## hexagonal dinickel germanide (Ni2Ge) (P63/mmc, no. 194), ε_biax = -1% in the (0001) plane
MS-PBEl results
DOS within ~0.2 eV of EF: 0.589 states/eV per atom
strain energy Es: 3.226 meV per atom
mean in-plane stress (negative in compression): -4.907 GPa

## rhombohedral Zn7S5SeTe (R3m, no. 160)
MACE-MPA-0 (machine-learned potential) results
V/N: 18.0 Å³ per atom